First-principles data

Compound & Space group & Case & Method & Remark & Energy of substitution [eV] \\
\hline
ordered Hf$_{0.5}$Zr$_{0.5}$S$_{1.25}$Te$_{0.75}$ & - & As dopant on a S site (site 3 of 5) in a sheet, 1/15 substitution & PBEsol & doubtful & 2.31 \\
Ni6Sn7Bi & Pm & Ga substituting for Sn (site 5 of 7), 1 in 14 & HSE06 & - & 0.05 \\
In$_{2}$Au$_{2}$Sn$_{3}$ & I4mm, #107 & Ag dopant on an In site (12-fold site), 1/10 substitution & HSE06 & - & 0.18 \\
pyrite-type platinum dinitride & - & Ni dopant on a Pt site, 1/16 substitution & r2SCAN+rVV10 & - & 0.00 \\
m-lanthanum orthoniobate & - & Ge dopant on a Nb site, 1/4 substitution & HSE06 & - & 6.79 \\
Ga$_{5}$As$_{3}$Se$_{3}$ & Pmm2, #25 & Ge dopant on an As site (site 1 of 2), 1/12 substitution & r2SCAN+D3(BJ)-ATM & - & 1.38 \\
Cd$_{3}$HgZn$_{2}$S$_{6}$ & P3m1, #156 & N dopant on a S site (site 5 of 6), 1/18 substitution & r2SCAN & - & 4.02 \\
TaTi$_{3}$Si$_{2}$Ge$_{2}$ & Pmm2, #25 & Zr dopant on a Ta site, 1/4 substitution & r2SCAN & - & -0.72 \\
A15 Ti$_{3}$Ir & Pm$\bar{3}$n, #223 & Mo dopant on an Ir site, 1/8 substitution & r2SCAN+SOC & - & 2.86 \\
Ag$_{4}$Al$_{5}$ & P$\bar{1}$, #2 & Pd dopant on an Ag site (site 1 of 2), 1/16 substitution & r2SCAN & - & -1.56 \\
CaYSn$_{2}$ & P4/mmm, #123 & Ge dopant on a Sn site, 1/16 substitution & HSE06 & - & 0.28 \\
CuAl2-type AgIn$_{2}$ & - & Zr dopant on an In site, 1/16 substitution & PBEsol & - & 0.06 \\